Computed values

Calculations on C15 LaNi₂ with DFT (PBEsol) yield a density of states within about 0.2 eV of the Fermi energy of 0.553 states/eV per atom.

Calculations on In (I-43d) (-2% biaxial strain in the (001) plane) with r²SCAN+D3(BJ) (remark: doubtful: the k-mesh, or the interpolation on it, may be too coarse) yield a density of states within about 0.2 eV of the Fermi energy of 0.466 states/eV per atom.

Calculations on ordered Ge₀.₇₅Si₀.₂₅ (P-4m2) (-1% biaxial strain in the (100) plane) with PET-MAD-S 1.6 (machine-learned potential) yield an average volume per atom of 21.8 Å³/atom.

Calculations on Zr2TiSiO8 (Cmmm) (-2% uniaxial strain along [100]) with DFT (PBE) yield a maximum first-shell bond length around silicon of 1.869 Å and a ⟨ε_⊥⟩ of 0.449 %.

Calculations on CoAgAl (P3m1) (+2.4% biaxial strain in the (0001) plane) with r2SCAN meta-GGA yield a magnetization M of 0.53 Bohr magnetons per atom.

Calculations on In₃P₂As (P3m1) with GFN1-xTB (tight binding) yield an average volume per atom of 27.0 Å³/atom.

With PBE+D3(BJ), we obtain for AuLuCl₄ (C2/m) a mean bond length between the Lu site and its 6 nearest neighbours of 2.611 Å.

With SevenNet-0 (machine-learned potential), we obtain for SrAl₂HfO₆ (R32) an average volume per atom of 10.4 Å³/atom.

Calculations on MgGa₂GeN₄ (Pmm2) (+2% biaxial strain in the (001) plane, other dimensions held) with DFT (PBEsol) yield a strain energy of 9.964 meV/atom and a mean in-plane normal stress in the tension-positive convention of 6.776 GPa.

Calculations on berlinite (AlPO4) (P3121) with LAK yield a calculated direct gap E_g,dir of 6.461 eV.

With SevenNet-0 (machine-learned potential), we obtain for NiAs-type MnSb (P6₃/mmc) (+2% biaxial strain in the (0001) plane) a strain energy of 5.055 meV/atom and a mean in-plane normal stress in the tension-positive convention of 2.001 GPa.

Calculations on ordered Mg₀.₂Zn₀.₈O (Cm) with SevenNet-l3i5 (machine-learned potential) (remark: without LO-TO splitting) yield a top zone-centre optical mode of 547 cm^-1.